Simulation summary

GGA-PBEsol predicts that InSbNAs (P3m1) (remark: without LO-TO splitting) has a top zone-centre optical mode of 449 cm-1.

Measurements on TiO2 (P42/mnm) find a highest zone-centre phonon of 826 cm⁻¹ (rutile, B2g, highest Raman-active mode). GGA-PBEsol predicts that rutile (TiO$_{2}$) (remark: without LO-TO splitting) has a top zone-centre optical mode of 795 cm-1.

PET-OMat-S (machine-learned potential) predicts that tetragonal RuRhAl$_{2}$ (P4/mmm) (remark: without LO-TO splitting) has a top zone-centre optical mode of 338 cm-1.

PET-MAD-S 1.6+D3(BJ) (machine-learned potential) predicts that rhombohedral In$_{5}$P$_{2}$Sb$_{3}$ (R3m) (remark: without LO-TO splitting) has a top zone-centre optical mode of 321 cm-1.